{"compound": "A-type lanthanum(III) oxide", "system": "Sc_La, charge -1, spin 1/2, about Cs symmetry, nucleus: La with 7 O at 2.33 to 2.77 Å, 6.73 Å from the atom with the most spin, mean of 2 alike", "method": "HSE06", "remark": "hardly checked against measurements for such a metal; the cell is far too small for this state; the orbital term is left out, and may be large; the isotropic part lacks core polarization", "isotropic ¹³⁹La hyperfine coupling a [MHz]": 13.8, "axial ¹³⁹La hyperfine coupling b (A∥ = a + 2b) [MHz]": -0.25}